Within HSE06 on r2SCAN geometries, 3C-SiC (F-43m) containing 1.8×10²¹ cm⁻³ of substitutional As_C (3.7% of the C sublattice) (neutral dopants arranged periodically, fixed undoped r2SCAN cell, without spin-orbit interaction) (remark: this method missed its lab check) is found to have a Fermi level above the valence band edge of 2.591 eV, an optical effective mass of the electrons of 0.363 m_e and a unscreened plasma energy of 2.61 eV.
planar-constrained hexagonal h-Ga₀.₇₅Sc₀.₂₅N with 2.08% of the cations replaced by Y (fully relaxed Ga₃₅Sc₁₂YN₄₈ supercell, one special quasi-random structure) was studied in HSE06 on r2SCAN+rVV10 geometries (remark: not checked against measurements), where its energy relative to the wurtzite phase equals 265.7 meV per formula unit.
the gas-phase reaction MoF6 + Si(OH)(NH2)3 → Mo(OSi(NH2)3)F5 + HF (second reactant: a molecular model of a silanol on nitride; surface modeled: silicon nitride) was studied in PW6B95-D3(BJ)//ωB97X-D3(BJ) (remark: not checked against measurements), where its activation enthalpy at 298 K (from separated reactants, singlet path) equals 32.4 kJ/mol.
Within r2SCAN with half a core hole, an O atom (neighbours Ga at 1.85 Å (which has 4 O), Zn at 1.90 Å (4 O), Ga at 2.09 Å (5 O); 3.48 Å from the defect) at an O vacancy (charge +2; the missing O was bonded to 3 Ga; nearest metals Ga at 1.7 Å, Ga at 1.9 Å, Zn at 3.1 Å, Zn at 3.3 Å and Ga at 3.4 Å) in amorphous In-Ga-Zn oxide (In:Ga:Zn = 1:3:2) (1 eV broadening, energy scale calibrated to ZnO's measured peak) (remark: such values missed their lab check; a learned potential made the glass; includes a lasting rearrangement of the glass) is found to have an onset of the O K-edge absorption (where the cross-section reaches 0.25 Mb) of 531.98 eV, a centroid of the O K-edge absorption (over 528 to 548 eV) of 538.96 eV, a peak energy of the O K-edge absorption (1st of 3 peaks) of 534.1 eV, a peak energy of the O K-edge absorption (2nd of 3 peaks) of 537.4 eV and a peak energy of the O K-edge absorption (3rd of 3 peaks) of 542.4 eV.
the gas-phase dissociative ionization e⁻ + OMCTS → C8H23O4Si4⁺ (SMILES [CH2][Si]1(C)O[Si](C)(C)O[Si](C)(C)O[Si](C)(C)O1) (rearranged) + H + 2 e⁻ (parent molecule: octamethylcyclotetrasiloxane) was studied in ωB97M-V//ωB97X-D3(BJ) (remark: not checked against measurements), where its thermochemical threshold energy at 0 K equals 9.55 eV.
Within r2SCAN+rVV10//rev-vdW-DF2, CH₃CHC(O)CHCHCHCH* → CH₂CHC(O)CHCHCHCH* + H* on Ni(111) (remark: the same calculation in rev-vdW-DF2 missed its lab check; close to its periodic image, so may depend on the cell's size) is found to have an activation barrier from the adsorbed reactant of 0.55 eV.
an isolated pair of neutral Zn and Br atoms (lowest electronic state found) was studied in scalar-relativistic r2SCAN, where its highest occupied orbital energy (0.6 Å apart) equals -2.22 eV, its highest occupied orbital energy (0.7 Å apart) equals -2.36 eV, its highest occupied orbital energy (0.8 Å apart) equals -2.41 eV, its highest occupied orbital energy (0.9 Å apart) equals -2.77 eV, its highest occupied orbital energy (1 Å apart) equals -3.19 eV and its highest occupied orbital energy (1.1 Å apart) equals -3.59 eV.
An O atom (bonded to 1 In and 2 Ga at 1.85 to 2.09 Å) in a-InGaZnO₄ model prepared by cooling at 270 K/ps (defect-free quenched configuration #6) was studied in LAK on r2SCAN geometries (remark: such values missed their lab check; a learned potential made the glass), where its quadrupole coupling C_Q of ¹⁷O equals 5.69 MHz.
Within PBE0-D3(BJ), the gas-phase reaction SiF3(acac) → SiF3 + acac (acac: acetylacetonato) is found to have a shortest Si-O distance to the leaving ligand in the reactant of 1.711 Å, a longest Si-O distance to the leaving ligand in the reactant of 1.876 Å, a total Wiberg-Mayer bond order to the leaving ligand of 1.04, a Bader charge on the leaving ligand in the reactant of -0.79 e and an electronic dissociation energy to unrelaxed fragments of 553 kJ/mol.
Within optB88-vdW//rev-vdW-DF2, HCHO on Co(0001) (remark: the same calculation in rev-vdW-DF2 missed its lab check) is found to have an adsorption energy (negative if bound) of -1.03 eV and a formation energy (against CH4(g), H2O(g) and H2(g)) of 1.23 eV.
La on Zr's site in HfZrO4 (Pc) (polar orthorhombic phase, Hf and Zr in alternate (001) planes, charge +2, spin 3/2, about C1 symmetry, nucleus: Hf with 7 O at 2.02 to 2.32 Å, 5.11 Å from the atom with the most spin) was studied in HSE06 (remark: a lower, rearranged state exists; the ground state is unsure; the defect's images may have set the spin's place), where its net spin on the atom (in its Voronoi cell) equals -0.012 electrons, its net s spin on the atom (in its PAW sphere) equals -0.001 electrons, its net p spin on the atom (in its PAW sphere) equals -0.001 electrons and its net d spin on the atom (in its PAW sphere) equals -0.012 electrons.
Within optB88-vdW on rev-vdW-DF2 geometries, an ordered monolayer of the alkyne C14H26 (R-C≡CH → RCC* + ½ H2, R = dodecyl) on bare Ru(0001) surface (coverage 4.54 molecules nm⁻², 2 per surface cell) (remark: not checked against measurements; noisy by about 0.05 eV) is found to have a work function of the uncoated surface of 5.32 eV.
a free-standing slab model of the (011) surface of polar orthorhombic Pmn2_1 HfO₂ containing 5 cation layers (indexed on a 3.4 × 5.1 × 3.8 Å cell, 1×2 cell, with 1 × (O²⁻ added on the positive face and O²⁻ taken off on the negative face) per 87 Å² cell) was studied in PBEsol on r2SCAN+rVV10 geometries (remark: not checked against measurements; includes the effect of the field from its faces' net charge; it may have no barrier to the lower form; rough, as the bare film leaves this phase; only metastable), where its energy change from the bare film (per pair of charges put on the faces, negative if favorable) equals 4.017 eV.
Within r2SCAN-D4//ωB97X-D3(BJ), the gas-phase dissociative ionization e⁻ + AsPhCl2 → AsPhCl + Cl⁺ + 2 e⁻ (remark: not checked against measurements) is found to have a thermochemical threshold energy at 0 K of 16.18 eV.
the dissociation of adsorbed Ta(CH₃)Cl₂ into adsorbed TaCl₂ and CH₃ on the Si-terminated TaSi₂(10-12) surface was studied in harmonic transition-state theory on r2SCAN+rVV10//rev-vdW-DF2 (remark: the same calculation in rev-vdW-DF2 missed its lab check on barriers; the surface itself rearranges), where its log10 of the forward rate constant in s⁻¹ (200 °C) equals 4.4, its log10 of the forward rate constant in s⁻¹ (300 °C) equals 6.0 and its log10 of the forward rate constant in s⁻¹ (400 °C) equals 7.1.
a single oxygen atom substituted into the palladium lattice 1.9 Å beneath the (100) face (relaxed O position: off-site) was studied in rev-vdW-DF2 (remark: metastable, as the impurity lies over 1 eV lower away from the site), where its height of O above the clean surface's top atoms equals -2.59 Å, its displacement of O from the lattice site equals 1.19 Å, its distance from O to the nearest Pd equals 1.99 Å, its Bader charge of O equals -0.65 e and its largest displacement of a host atom equals 0.14 Å.
A Ga atom (with a share of the trapped electrons; neighbours O at 1.87, 1.90 and 1.98 Å; nearest metal In at 2.75 Å; 1.54 Å from the defect) at an O vacancy (charge 0; the missing O was bonded to 1 In, 1 Ga and 1 Zn; nearest metals Ga at 1.5 Å, In at 1.7 Å, Zn at 2.0 Å, Ga at 3.1 Å and Zn at 3.5 Å) in In-Ga-Zn oxide (amorphous, 2:1:1 metal atomic ratio) was studied in r2SCAN (remark: a learned potential made the glass), where its gain of s electrons in the atom's sphere (relative to the same atom without the defect) equals 0.07.
the gas-phase reaction SiF2(CH3)2 → SiF2CH3 + CH3 was studied in a collision-limit estimate on ωB97M-V//PBE0-D3(BJ) with Lindemann falloff (remark: not checked against measurements), where its log10 of an upper bound on the rate constant in s⁻¹ (300 °C, in 100 Pa of N2) equals -19.2.
Within r2SCAN+rVV10, the reaction MoOF4 → MoF4* + O* on clean Mo(110) surface (1.12 nm² of surface per supercell) is found to have a Mo-O distance at the transition state (a bond that the reaction breaks) of 2.59 Å and a lower bound on the transition state's imaginary frequency of 88 cm-1.
Within PBE0-D3(BJ), gaseous TaF3(OH)2 is found to have a shortest Ta-F distance (centre to ligand) of 1.860 Å, a longest Ta-F distance (centre to ligand) of 1.885 Å, a Ta-O distance (centre to ligand) of 1.880 Å, an intrinsic atomic orbital charge on the central Ta of 2.13 e and a Bader charge on the central Ta of 3.17 e.
Within r2SCAN+SOC, LuPt2B (P6222) (r2SCAN structure) is found to have a ballistic conductance per area (across the (0001) plane) of 0.0936 ×10¹⁵ S/m², a ballistic conductance per area (across the (10-10) plane) of 0.0885 ×10¹⁵ S/m², a ballistic conductance per area (across the (11-20) plane) of 0.0879 ×10¹⁵ S/m² and a ballistic conductance per area (across the (10-11) plane) of 0.0935 ×10¹⁵ S/m².
Within LAK on r2SCAN geometries, an O atom (bonded to 2 Ga and 2 Zn; 2.98 Å from the defect) at an O vacancy holding two H (charge 0; as two H on metals; the missing O was bonded to 2 In and 1 Ga; nearest metals In at 1.8 Å, Ga at 2.1 Å, In at 2.4 Å, Ga at 3.1 Å and Zn at 3.4 Å) in In-Ga-Zn oxide (amorphous, 3:1:2 metal atomic ratio) (remark: such values missed their lab check; a learned potential made the glass; includes a lasting rearrangement of the glass) is found to have a quadrupole coupling C_Q of ¹⁷O of -3.30 MHz.
Within RPBE//rev-vdW-DF2, H₂O* + Cl* -> HCl* + OH* on Al/Sc-terminated Al₃Sc (111) is found to have an activation barrier from the separately adsorbed reactants of 0.89 eV.
an intermediate of the gas-phase ligand exchange Ru(CH3)Cp(CO)2 + AlH3 → RuH(CH3)(CO)2 + AlH2Cp (singlet spin state, old bonds retained alongside the new) was studied in PW6B95-D3(BJ)//ωB97X-D3(BJ) (remark: not checked against measurements), where its enthalpy at 298 K relative to the separated reactants equals -68.7 kJ/mol.
the reaction cyclo[CH2CH2CH2CH2CH2]* → cyclo[CH2CH2CH2CH2CH]* + H* on Al-terminated γ-TiAl(110) was studied in rev-vdW-DF2, where its C-H distance in the transition state (breaking bond) equals 1.63 Å, its magnitude of the transition state's imaginary frequency (rigid slab) equals 1291 cm-1, its net Bader charge on the adsorbate in the transition state equals -0.80 e and its zero-point correction to the forward barrier equals -0.18 eV.
Within ωB97M-V//ωB97X-D3(BJ), the gas-phase ion-pair formation e⁻ + GeMeCl2 → GeCl2⁻ + CH3⁺ + e⁻ (remark: not checked against measurements) is found to have a thermochemical threshold energy at 0 K of 9.53 eV.
Within HSE06, the zirconium vacancy (V_Zr) in zircon (ZrSiO₄) (charge -3, spin 1/2, about Cs symmetry, nucleus: Zr with 8 O at 2.13 to 2.28 Å, 4.59 Å from the atom with the most spin) (remark: this charge is never the stable one; the state is in doubt; the isotropic part is numerically unsure by about 3 MHz; the isotropic part lacks core polarization) is found to have a principal ⁹¹Zr hyperfine value (smallest in size) of 0.85 MHz, a principal ⁹¹Zr hyperfine value (middle in size) of 0.90 MHz and a principal ⁹¹Zr hyperfine value (largest in size) of 0.95 MHz.
An ordered monolayer of the aminosilane C15H35NOSi (O-H* + R-SiMe2(NMe2) → O-SiMe2R* + HNMe2, R = 11-hydroxyundecyl) on α-quartz SiO₂(0001) with a surface concentration of geminal silanols of 9.7 × 10¹⁴ cm⁻² was studied in rev-vdW-DF2 (remark: not checked against measurements; a small difference, which magnifies errors), where its reaction energy per added molecule (on going from 1.95 to 2.44 per nm², negative if favourable) equals -1.2 eV and its reaction energy per added molecule (on going from 2.44 to 3.25 per nm², negative if favourable) equals -0.4 eV.
Within rev-vdW-DF2, a 3-layer stack of H-MoTe2 in AbA CaC AcA stacking (stacking listed bottom to top, anions in uppercase) (remark: not checked against measurements) is found to have a mean electrostatic potential at layer 2's atoms minus layer 1's (from the bottom) of 64.1 mV and a mean electrostatic potential at layer 3's atoms minus layer 2's (from the bottom) of -7.7 mV.
An O atom (bonded to 1 In and 2 Ga; 3.03 Å from the defect) at interstitial H (charge +1; as a hydroxyl; nearest metals Ga at 2.4 Å, In at 2.4 Å, Zn at 2.5 Å, Ga at 2.6 Å and Ga at 2.9 Å) in amorphous In-Ga-Zn oxide (In:Ga:Zn = 2:3:1) was studied in r2SCAN (remark: not checked against measurements; a learned potential made the glass; without the cell's charged background, about 0.2 eV higher per unit of positive charge; with the core hole its sign may differ), where its initial-state O 1s binding-energy shift (relative to its element's mean in the defect-free film) equals 0.46 eV and its initial-state O 1s binding-energy shift (relative to the same atom without the defect) equals 0.01 eV.
Co/Si-terminated CoSi₂(110) with adsorbed SiHCH₃ was studied in rev-vdW-DF2 (remark: this method missed its lab check), where its formation energy (against CH4(g), SiH4(g) and H2(g)) equals -0.63 eV.
the gas-phase dissociative electron attachment e⁻ + guan → (CH3)2CHNC(N(CH3)2)NC(CH3)2 + H⁻ (parent molecule: the neutral radical of the N,N'-diisopropyl-2-dimethylamidoguanidinato ligand) was studied in r2SCAN-D4//ωB97X-D3(BJ) (remark: not checked against measurements), where its thermochemical threshold energy at 0 K equals 0.55 eV.